DFT results

DFT (r2SCAN) predicts that orthorhombic YCuGa2 in Cmcm, No. 63 has an ε_2 at 3 eV excluding the intraband (Drude) term of 15 and an ε_2 at 5 eV excluding the intraband (Drude) term of 8.5.
r²SCAN+U gives ErCrO3 in Pnma (remark: 4f levels left out; 4f moments left out) a pressure coefficient of the band gap dE_g/dP of 3.1 meV/GPa, a theoretical slope of E_g versus the natural logarithm of volume of -0.65 eV, a fractional change in magnetic moment per fractional change in volume of 0.25 and an incompressibility K of 213 GPa.
r²SCAN+rVV10 predicts that orthorhombic La2Te2S in Cmc21, No. 36 has an average Bader volume per La atom of 23.2 Å3, an average Bader volume per Te atom of 46.1 Å3 and an average Bader volume per S atom of 27.4 Å3.
DFT (r2SCAN) gives hexagonal Co3Al9Si in P63/mmc, No. 194 a formation energy per atom of -0.33 eV per atom.
DFT (r2SCAN) predicts that orthorhombic SrPd in Pnma, No. 62 has an electric field gradient V_zz at Sr of -4.19 ×10²¹ V/m², an EFG asymmetry parameter η at the Sr site of 0.31, an absolute value of the nuclear quadrupole coupling constant of strontium of 30.9 MHz, a highest Sr NQR frequency of 5.11 MHz, an electric field gradient V_zz at Pd of 6.55 ×10²¹ V/m² and an EFG asymmetry parameter η at the Pd site of 0.45.
DFT (r2SCAN) gives ZrSiAs in Pnma a nearest-neighbour Si–Si distance of 2.46 Å, a nearest-neighbour Si–As distance of 2.65 Å and a nearest-neighbour Zr–As distance of 2.77 Å.
r²SCAN+rVV10 predicts that LiIn2SnBr5 in Cmc21 has an electron occupation of the 4p subshell per bromine atom of 5.4 and a centre of gravity of the occupied Br 4p states with respect to the top of the valence band of -2.77 eV.
DFT (r2SCAN) gives monoclinic Ca2La3Ir2 in C2/m, No. 12 a Fermi-level DOS including spin-orbit effects of 0.81 per eV per atom and a SOC-corrected cohesive energy of 4.57 eV per atom.
DFT (r2SCAN) predicts that rhombohedral Mg2Au4ZnAl in R-3m, No. 166 has a Fermi-level DOS including spin-orbit effects of 0.26 per eV per atom.
DFT (r2SCAN) gives monoclinic Rb2HAsO4·2H2O in P21/c, No. 14 an energy above the ground-state hull of 0.0 meV per atom, an atomisation energy per atom of 3.79 eV per atom and a ρ of 3.14 g/cc.
DFT (r2SCAN) gives monoclinic Ca8Pt2Si in Cm, No. 8 an electric field gradient V_zz at Si of 3.52 ×10²¹ V/m² and an EFG asymmetry parameter η at the Si site of 0.42.
DFT (r2SCAN) predicts that orthorhombic Sr2CaPd in Pnma, No. 62 has an electron occupation of the 4d subshell per palladium atom of 9.7 and a DOS-weighted average of E − E_F over occupied Pd 4d states of -2.82 eV.
hybrid DFT (HSE06) predicts that (H3O)FeMo2O8·2H2O in P1 has a maximum absolute local magnetic moment on Fe (atomic-sphere integration) of 4.06 Bohr magnetons.
DFT (r2SCAN) predicts that ZrO2 in P42/nmc has a ratio of bulk modulus to shear modulus of 2.67, a longitudinal wave speed c_L of 6.84 km/s, a transverse wave speed c_T of 3.42 km/s, an average sound velocity of 3.83 km/s, a Debye temperature of 509 K and a minimum lattice contribution to the thermal conductivity of 1.5 W/(m·K). When ZrO2 (phase not stated) is measured, the longitudinal speed of sound is 7020 m/s (ceramic, sample density 5.70 g/cm3) and the transverse speed of sound is 3660 m/s (ceramic, sample density 5.70 g/cm3).
r²SCAN+rVV10 predicts that rhombohedral Rb4Tb3BiS8 in R-3m, No. 166 has an electron density-of-states effective mass of 1.0 m0, an effective density of states for electrons at T = 300 K of 2.6e+19 cm⁻³, a splitting between the lowest and second-lowest conduction bands of 0.00 eV, an effective mass (holes) of 1.5 m0, a m_h* (DOS) of 6.5 m0 and an effective density of states in the valence band at 300 K of 4.1e+20 cm⁻³.
r²SCAN+rVV10 predicts that hexagonal ordered W0.5Mo0.5TeSe in P-6m2, No. 187 has an electric field gradient V_zz at W of -20.3 ×10²¹ V/m², an EFG asymmetry parameter η at the W site of 0.00, an electric field gradient V_zz at Mo of -4.41 ×10²¹ V/m², an EFG asymmetry parameter η at the Mo site of 0.00, an absolute value of the nuclear quadrupole coupling constant of molybdenum of 2.35 MHz and a highest Mo NQR frequency of 0.704 MHz.